We ran MS-B86bl on MgAu₂CoC in P4/mmm and found that its magnetic moment is 0.31 μB/atom.

We ran HISS on Co₅Ni₃Pt₂ in Amm2 and found that its magnetic moment is 1.38 μB/atom.

We ran BEEF-vdW on Fe4Co6MnPd5 in P-1 and found that its magnetic moment is 1.62 μB/atom.

We ran N12 on MnNi2 in C2/m (+2.25% uniaxial strain along [010]) and found that its magnetic moment is 0.00 μB/atom.

When Fe₂Pd₃Ni₃ in Pmmm (-1% biaxial strain in the (001) plane) is calculated with mBEEF, the magnetic moment is 1.25 μB/atom.

We ran HSE06 on TiCr₂Ag₉ in P4/mmm (on the lattice of TiCr2Pt9) and found that its magnetic moment is 0.96 μB/atom.

When Sr3CoN3 in Cmcm is calculated with r2SCAN, the magnetic moment is 0.00 μB/atom.

We ran PBEsol on Mn₂Ir₅Rh₅ in Pmmm (+3% shear strain between [010] and [100]) and found that its magnetic moment is 0.31 μB/atom.

We ran PBEsol on NpSi2 in C2/c (+2.4% uniaxial strain along [010]) and found that its magnetic moment is 0.00 μB/atom.

We ran r²SCAN+rVV10 on V₂MoTe₆ in P-1 (remark: doubtful) and found that its magnetic moment is 0.19 μB/atom.

We ran EV93 on FePt3Ni12 in P4/mmm and found that its magnetic moment is 0.76 μB/atom.

We ran HSEsol on Hf₅Mn₄Cu in P4/mmm (+1.2% uniaxial strain along [110]) and found that its magnetic moment is 0.47 μB/atom.

When Ru₃AgCo₃ in R3m (on the lattice of Ru3CuCo3) is calculated with PBEsol, the magnetic moment is 0.45 μB/atom.

We ran WC on Mn₂Au₃Al in P4mm and found that its magnetic moment is 1.34 μB/atom.

We ran PBEsol on DyHO₂ in P2₁/m and found that its magnetic moment is 1.25 μB/atom.

When FeCo2B4 in Immm is calculated with HSE06, the magnetic moment is 0.56 μB/atom.